Calculated properties

hexagonal FeGaBP3O12 in P63 by r²SCAN+U => B0 79 GPa
trigonal ScAlTeO6 in P321 by r²SCAN => B0 189 GPa
tetragonal GeVO4 in I41md by r²SCAN+U => B0 259 GPa
tetragonal BaOs2P2 in I4/mmm by r²SCAN => B0 105 GPa
tetragonal CsAlTe2 in I-42d by r²SCAN+rVV10 => B0 23 GPa
HfTi2O6 in Pbcn by r²SCAN => B0 174 GPa
rhombohedral Sc2S3 in R-3c by r²SCAN+rVV10 => B0 90 GPa
rhombohedral HfSnO3 in R3m by r²SCAN => B0 130 GPa